First-principles data

With r2SCAN with HSE06 band edges, we obtain for Ge on Mg's site in CaMgGe2O6 (C2/c) (remark: further charges may be stable) a luminescence band width at 300 K for capture of a hole by the defect with charge 0 of 0.72 eV.
With r2SCAN with HSE06 band edges, we obtain for a N_S center in ordered AgIn0.5Ga0.5S2 (I-4, tetragonal) a PL FWHM (300 K, electron capture, initial charge 0) of 0.25 eV.
Calculations on a Zr_Y center in YSeO3F (P2_1/m, monoclinic) with r2SCAN with HSE06 band edges yield a luminescence band width at 300 K for capture of a hole by the defect with charge 0 of 0.90 eV.
With r2SCAN with HSE06 band edges, we obtain for Se vacancy in Cu2TiSe3 (C2/m) (site 4i at 0.42 0 0.64) a PL FWHM (300 K, electron capture, initial charge +2) of 0.20 eV.
Calculations on an Al_Ge center in calcium metagermanate (CaGeO3) (P-1, triclinic) (Wyckoff position 2i (0.48, 0.44, 0.81)) with r2SCAN with HSE06 band edges (remark: further charges may be stable) yield a PL FWHM (300 K, electron capture, initial charge 0) of 0.73 eV.
With r2SCAN with HSE06 band edges, we obtain for Eu on Zn's site in MgZnS2 (P-4m2) a PL FWHM (300 K, electron capture, initial charge +1) of 0.29 eV.
Calculations on a Va_O center in Sr2TiO9P2 (Cc, monoclinic) (Wyck. 4a, frac. coords. 0.0 0.21 0.0) with r2SCAN with HSE06 band edges (remark: further charges may be stable) yield a luminescence band width at 300 K for capture of a hole by the defect with charge +1 of 0.76 eV.
Calculations on S on Cl's site in Na6CdCl8 (Fm-3m) (site 24e at 0.24 0 0) with r2SCAN with HSE06 band edges yield a PL FWHM (300 K, electron capture, initial charge 0) of 0.59 eV.